## ScCo4Pd [P6_3mc]
r2SCAN results
magnetization M: 1.14 μB per atom

## NaIO3 [Pnma]
r2SCAN results
magnetization M: 0.00 μB per atom